First-principles data

GAM gives Ta3NbCo4Si4 [P-43m, #215] a mean electron mass of 0.27 electron masses.